Computed values

With r²SCAN, we obtain for substitutional As on the Se site (AsSe) in Ga₂SSe₂ (#44) (1 out of 18) a lattice constant a of 3.828 Å, a lattice constant b of 11.38 Å, a lattice constant c of 5.566 Å, a mean distance from the doped site to its 3 nearest neighbours of 2.413 Å and a change in volume per atom of -0.280 %.